Computed values

1. reactant-side complex (gas-phase ligand exchange, RhCl(CO)2 + Ga(CH3)3 → Rh(CH3)(CO)2 + Ga(CH3)2Cl), spin singlet: ωB97M-V//ωB97X-D3(BJ) (remark: not checked against measurements) enthalpy relative to the separated reactants at 298 K -116.9 kJ/mol
2. reactant-side complex (gas-phase ligand exchange, CoCl2 + Si2H6 → CoHCl + SiH3SiH2Cl), spin-3/2 state: ωB97M-V//ωB97X-D3(BJ) (remark: not checked against measurements) enthalpy relative to the separated reactants at 298 K -33.1 kJ/mol
3. intermediate in the gas-phase ligand metathesis MoH(O)2Br + AlH3 → MoH2(O)2 + AlH2Br, singlet state, reacting bonds present: old Mo–Br and new Mo–H only: r2SCAN-D4//ωB97X-D3(BJ) (remark: not checked against measurements) enthalpy relative to the separated reactants at 298 K -166.0 kJ/mol
4. reactant complex of the gas-phase reaction MoCp2 + SiF(OH)(OSiH3)2 → MoH(OSiF(OSiH3)2)Cp2, triplet; second reactant: a molecular model of a silanol beside a fluoride; surface modeled: silica: PBE0-D3(BJ)//ωB97X-D3(BJ) (remark: not checked against measurements) enthalpy relative to the separated reactants at 298 K -41.9 kJ/mol
5. intermediate of the gas-phase ligand exchange Cu(P(CH3)3)Cp + Al(CH3)3 → Cu(P(CH3)3)(CH3) + Al(CH3)2Cp, total spin 0, having both the existing and the new bonds: PBE0-D3(BJ)//ωB97X-D3(BJ) (remark: not checked against measurements) enthalpy relative to the separated reactants at 298 K -62.2 kJ/mol
6. an intermediate of the gas-phase protolysis Sc(Me-amd)Cp2 + HCl → ScCp2Cl + HMe-amd, singlet, whose only reacting bonds are the old Sc-N and the new H-N; HMe-amd: N,N'-dimethylacetamidine, Me-amd: N,N'-dimethylacetamidinate: PBE0-D3(BJ)//ωB97X-D3(BJ) (remark: not checked against measurements) enthalpy relative to the separated reactants at 298 K -39.8 kJ/mol
7. the product complex of the gas-phase ligand exchange BH2CH3 + SiH4 → BH3 + SiH3CH3, singlet: PBE0-D3(BJ)//ωB97X-D3(BJ) (remark: not checked against measurements) enthalpy relative to the separated reactants at 298 K -52.1 kJ/mol
8. product complex of the gas-phase abstraction Ir(MeCp)(chd) + O → Ir(cyclo[CH2CHCHCHCHCH])(MeCp) + OH, triplet; chd: 1,3-cyclohexadiene: PW6B95-D3(BJ)//ωB97X-D3(BJ) (remark: not checked against measurements) enthalpy relative to the separated reactants at 298 K -232.3 kJ/mol
9. the product complex of the gas-phase ligand exchange Ga(CH3)2F + Al(CH3)3 → Ga(CH3)3 + Al(CH3)2F, singlet: PBE0-D3(BJ)//ωB97X-D3(BJ) (remark: not checked against measurements) enthalpy relative to the separated reactants at 298 K -146.7 kJ/mol
10. prereaction complex for the insertion HfI4(g) + SiHCl(g) → Hf(SiHClI)I3(g), spin singlet: PW6B95-D3(BJ)//ωB97X-D3(BJ) (remark: not checked against measurements) enthalpy relative to the separated reactants at 298 K -89.1 kJ/mol
11. product complex of the gas-phase protolysis Cu(dmap)2 + HI → Cu(dmap)I + Hdmap, doublet; Hdmap: 1-dimethylamino-2-propanol, dmap: 1-dimethylamino-2-propoxide: PW6B95-D3(BJ)//ωB97X-D3(BJ) (remark: not checked against measurements) enthalpy relative to the separated reactants at 298 K -139.7 kJ/mol
12. the reactant complex of the gas-phase abstraction RuCl2(CO)3 + SiCl3 → RuCl(CO)3 + SiCl4, doublet: PW6B95-D3(BJ)//ωB97X-D3(BJ) (remark: not checked against measurements) enthalpy relative to the separated reactants at 298 K -137.5 kJ/mol